Crystal  Space group  System  Method  Remark  Result
second intermediate in the aqueous cleavage of the Ge-Ge bond of GeH2-Ge on an edge of a ten-atom cage cut from germanium and capped with H, as on a (100) face (a cluster model of germanium) by F⁻  -  3 further explicit waters, etchant at 1 mol/L, direct path with no adduct; at this point: with the bond broken and a new group on the center  B3LYP-D4/C-PCM  -  Ge–Ge_LG distance (LG: leaving group) 4.219 angstrom
CH3OH* → CH3* + OH* on CO-precovered Rh(211) (9.4 CO/nm²)  -  slab area 1.07 × 10⁻¹⁴ cm² per cell  r2SCAN+rVV10//rev-vdW-DF2  the same calculation in rev-vdW-DF2 missed its lab check on clean surfaces' barriers; the slab's lower magnetic state isn't used  reaction barrier measured from the adsorbed reactant 1.98 eV; Ea,app (from the gas-phase reactant) 1.01 eV; transition-state energy relative to that on the clean surface, both referenced to the gas phase 0.54 eV
Nb-for-Ti substitution at one site 0.2 Å below the TiN(100) surface  -  -  rev-vdW-DF2  this method missed its lab check on pure metals; reference state: run without spin, though it may be magnetic  segregation energy relative to the equivalent site 4.2 Å below the surface (negative if this site is favored) -0.19 eV
pristine Cu(110)  -  band of the rock of CH3 bonded to N (the 3rd highest in wavenumber of 4 such; one mode per cell) at the reacting site after the step SiMe3(NMe2) → SiMe3* + NMe2*, computational cell 1.1 nm² in area  GGA-PBEsol  not checked against measurements; the product may have lower forms  integrated IR absorption intensity per cell, polarised along the surface normal 0.0 km/mol
4H-silicon carbide  -  Sc–Sc defect pair (ScSi–ScSi), 4H polytype, charge -1, spin 1/2, on the quasi-cubic site of Si and the quasi-cubic site of Si, about C1 symmetry, nucleus: C with 4 Si at 1.89 to 1.92 Å, 3.02 Å from the atom with the most spin  HSE  -  ¹³C isotropic hyperfine parameter a_iso 9.25 MHz; axial component b of the carbon-13 hyperfine tensor (A∥ = a + 2b) 3.82 MHz; integrated spin magnetization in the atom's Voronoi volume 0.033 electrons; atomic s spin population ρs (PAW sphere) 0.002 electrons; local p-channel spin population (PAW-sphere projection) 0.019 electrons
ruthenium metal  P6<sub>3</sub>/mmc  F-O complex (off-center substitutional F at the Ru site, interstitial O), periodic simulation cell of 96 sites  RPBE on rescaled r2SCAN geometries  not checked against measurements; may include binding to the vacancy beside F; the interaction reaches far, so further shells and periodic images may matter  binding energy of the lowest-energy configuration found (positive = attractive) 2.048 eV
gallium zinc oxide (amorphous, 5 Ga per 1 Zn)  -  Ga atom (bonded to 4 O; 3.96 Å from the defect) at interstitial H (charge +1; as a hydroxyl; nearest metals Ga at 2.3 Å, Zn at 2.3 Å, Ga at 2.6 Å, Ga at 2.7 Å and Ga at 2.8 Å)  r²SCAN  not checked against measurements; a learned potential made the glass; includes a lasting rearrangement of the glass; without the cell's charged background, about 0.2 eV higher per unit of positive charge; with the core hole its sign may differ  initial-state Ga 1s core-level binding energy shift relative to the Ga average in the defect-free film -0.20 eV; Ga 1s BE shift (initial state only, same atom, defective minus pristine) 0.04 eV
interstitial hydrogen in amorphous indium tin zinc oxide (In:Sn:Zn = 1:1:1)  -  -  HISS  a learned potential made the glass; not checked against measurements; only 5 of 18 sites gave a value; a larger cell would probably lower r2SCAN's barrier at some sites  standard deviation over sites of the lowest single-hop barrier, charge -1, from H on metal to a hydroxyl 0.31 eV
clean bixbyite Y2O3(111) surface  -  surface Y atom (bonded to 5 O, and to 2 O of the adsorbate; 1.1 Å below the adsorbate-free surface's top heavy atom) beside reacted hexafluoroacetylacetone (enol) (split into C5HF6O2 (on Y) and H (on O)), adsorbed at a surface density of 0.52 × 10¹⁴ per cm²  PBEsol ΔSCF on r2SCAN+rVV10 geometries  its lab check passed, but had no case like this; its calibration, in a metal, may not carry over; other products may be lower; less sure for a transition metal in a compound  Y 3d5/2 BE (vs. E_vac of the adsorbate-free surface, one-point calibration to experiment) 160.96 eV
aqueous cleavage of the Si-O bond of Si(OSi(OH)3)F2-OSi(OH)3 (a cluster model of SiO2) by water (helped by H3PO4)  -  associative attack at 1 molar etchant, with 3 more water molecules included explicitly  LC-ωPBE-D3(BJ)/SMD//B3LYP-D4  this method missed its lab check  ΔG of the reactant complex vs. separated reactants (25 °C) -2.4 kJ/mol; relative Gibbs energy of TS1 (Si-O formation, 25 °C, separated reactants taken as zero) 36.3 kJ/mol; relative free energy ΔG of the adduct IM1 at 25 °C (separated reactants taken as zero) 30.1 kJ/mol; G_rel of the 2nd TS (H transfer, 25 °C, reference: reactants at infinite separation) 47.0 kJ/mol; ΔG(IM2) relative to isolated reactants (adduct, T = 25 °C) 31.6 kJ/mol; Gibbs energy ΔG at 25 °C of the third intermediate (an adduct) referenced to infinitely separated reactants 34.1 kJ/mol
bare β-Si3N4(0001)  -  surface N atom (bonded to 2 Si, and to Mg of the adsorbate; 0.2 Å below the adsorbate-free surface's top heavy atom; one of 2 alike) beside adsorbed MgCp2 (with a ligand detached from its metal), coverage 0.67 per nm²  r2SCAN on r2SCAN+rVV10 geometries  the surface is metastable, as it has a lower form; partly dissociated, with a bond stretched by over 18%; at best metastable, as a reacted form is lower  ground-state Bader charge of N -2.22 e; final-state partial charge on N from Bader analysis, including the charge of the core hole -1.68 e
zinc blende GaN with Be on 16.7% of the cation sites and Zr on 16.7% of the cation sites  -  stress-free, one quasi-random Ga32Be8Zr8N48 cell  r2SCAN+rVV10  the same calculation in HSE06 missed its lab check  calculated VBM–CBM gap (counting any defect levels) 2.7 eV
amorphous HfO2 with 6.7 OH per nm²  -  Cl atom (in CH3Cl2Si; bonded to Si; one of 2 alike) of reacted SiMeCl3 (split into CH3Cl2Si (on O) and Cl (on Hf)), coverage 0.84 per nm²  HSE06 ΔSCF on r2SCAN+rVV10 geometries  its lab check passed, but had no case like this; one small patch, and a learned potential made the glass; other products may be lower  Cl 2p3/2 BE (vs. E_vac of the adsorbate-free surface, one-point calibration to experiment) 204.88 eV
indium gallium zinc oxide (ZnInGaO4)  R3m, #160  Sr incorporated on the Zn sublattice (SrZn), ordered cell, neutral defect density 1e20 cm⁻³  r2SCAN + T-matrix and Boltzmann transport  this method missed its lab check; the real, disordered material conducts heat much less well  mean inverse phonon lifetime at 0.5 THz from the defect mass difference alone 0.00063 ns⁻¹; mean inverse phonon lifetime at 1 THz from the defect mass difference alone 0.012 ns⁻¹; mean inverse phonon lifetime at 1.5 THz from the defect mass difference alone 0.077 ns⁻¹; mean inverse phonon lifetime at 2 THz from the defect mass difference alone 0.36 ns⁻¹; mean inverse phonon lifetime at 3 THz from the defect mass difference alone 4.9 ns⁻¹; mean inverse phonon lifetime at 4 THz from the defect mass difference alone 13 ns⁻¹
Se vacancy with added 2 H near the interface of amorphous Al2O3 on monolayer WSe2  -  z = 1.6 Å into the WSe2 monolayer, with z = 0 at interface 1  HSE06+D3(BJ)  one site in one model  total spin magnetic moment (q = -2) 2 Bohr magnetons; highest Hirshfeld atomic spin density, on W, q = -2 0.76 Bohr magnetons
interstitial H in amorphous In2O3  -  mean over 17 sites with 3 In around the hydroxyl's O  HSE  a learned potential made the glass; not checked against measurements  minimum one-hop energy barrier, proton to another O atom, q = +1 0.61 eV
Si(110) with a single fluorine atom chemisorbed on each first-layer silicon atom  -  etch step Cl2(g) → Cl (on a further Si and its neighbour Si) + Cl (on the site's own Si), with the surface's Si-Si parted (the first reaction of Cl2 near the Si-Si chain bond of (*Si)(*SiF)2SiF), simulation box with 1.25 nm² in-plane area  HSE06-D3(BJ)//r2SCAN+rVV10  not checked against measurements  energy of adsorption before reaction (negative = favourable) -0.22 eV; product energy relative to the separated reactants -0.86 eV
shorted Hf0.5Zr0.5O2-based FeCAP (Pca21 phase, (111) orientation) with Ir(111) electrodes  -  6 cation planes thick, ordered alloy, fcc Ir strained to fit the film, abrupt single-domain model, polarization counted from cubic fluorite, with 1/2 O added for each outermost cation at its top interface, polarized toward the top interface  r2SCAN+rVV10  not checked against measurements  normal component of the zero-field polarization for the geometry of the film's central layers, measured from centrosymmetric cubic fluorite 37.9 μC/cm²; electric displacement at the centre of the film 39.3 μC/cm²; out-of-plane strain at the film center relative to bulk with the same in-plane lattice parameters -0.1 %; average out-of-plane polar displacement of cations relative to anions in the bulk 0.17 angstrom
the reaction TaH(NH3)Cp2* → Ta(NH3)Cp2* + H* on N-terminated ε-TaN(10-11)  -  -  harmonic transition-state theory on r2SCAN+rVV10//rev-vdW-DF2  the same calculation in rev-vdW-DF2 missed its lab check on barriers; the barrier may be far too high, as the path may not begin at the reactant's lowest pose  log10 of the site-normalized backward rate constant in s⁻¹ at unit coverages, 300 °C -0.5
(001)Si/Si2N2O structure  -  N atom (bonded to 3 Si at 1.74 to 1.80 Å; 1.5 Å from the defect's centre; 4.6 Å into the amorphous Si2N2O from the interface) at an N vacancy (charge +1; 4.6 Å into the amorphous Si2N2O from the interface) in a stack  HSE06 ΔSCF  atoms' shifts narrowly missed their lab check; one small model of the interface  N 1s chemical shift from the average binding energy in the bulk-like region of the amorphous Si2N2O in the absence of the defect 0.60 eV
zinc oxide (ZnO)  -  Na–Na defect pair (NaZn–NaZn), charge -1, spin 1/2, about Cs symmetry, nucleus: Zn with 4 O at 1.96 to 1.98 Å, 4.81 Å from the atom with the most spin, mean of 2 alike  PBEsol on HSE06 geometries  another electronic state than HSE06's  ⁶⁷Zn quadrupolar coupling constant CQ -2.48 MHz; integrated spin magnetization in the atom's Voronoi volume 0.004 electrons
O on N's site with added H near the interface of Si3N4 on the polar faces of GaN  -  d = 3.9 Å into GaN, interface 1: Ga-polar GaN(0001)/Si3N4  r²SCAN  one site in one model; not checked against measurements  E_bind(H) (relative to the isolated atom, εF at the VBM of GaN, positive if exothermic) 2.30 eV; energy gain on capture of a neutral H atom from vacuum (Fermi level at the centre of the GaN gap, positive if exothermic) 1.11 eV; Eb vs. free H atom (EF = Ec of GaN, > 0 if bound) 1.61 eV
amorphous Al2O3 on amorphous InGa3Zn2O8  -  O atom (bonded to 4 Al at 1.89 to 2.13 Å; 2.6 Å from the defect's centre; 1.9 Å into the amorphous Al2O3 from the interface) at an O vacancy (charge 0; 1.9 Å into the amorphous Al2O3 from the interface) in a stack  PBEsol ΔSCF on HSE06 geometries  atoms' shifts narrowly missed their lab check; one small model of the interface  O 1s chemical shift from the average binding energy in the bulk-like region of the amorphous Al2O3 in the absence of the defect 0.45 eV; initial-state term of the O 1s XPS chemical shift, measured from the mean peak position within the amorphous Al2O3 layer of the model without the defect 0.95 eV; O 1s CLS, screening part (ref. mean line inside defect-free a-Al2O3) -0.50 eV
α-cristobalite SiO2(101) surface with 4.9 single silanol groups/nm²  -  reaction O-Al(iBu)2* + H2O → O-Al(iBu)(OH)* + isobutane (co-reactant's ligand exchange; following O-H* + Al(iBu)3 → O-Al(iBu)2* + isobutane; the grafted Al is bonded to one O and one OH of the surface), simulation box cross-sectional area: 1.63 nm2  HSE06-D3(BJ)//r2SCAN+rVV10  not checked against measurements  reaction energy from separated reactants to separated products -1.01 eV; energy of reaction ΔEr at the most favourable site studied (reactants and products both separated) -1.75 eV; relative energy of the adsorbed product state before desorption (separated reactants = 0) -1.38 eV; energy required to desorb the gaseous product 0.37 eV